Simulation summary

When the (11-20) surface of wurtzite AgBr (P63mc) (13.1 Å film) is calculated with PET-MAD-S 1.6 (machine-learned potential), the E_surf is 0.09 J/m2.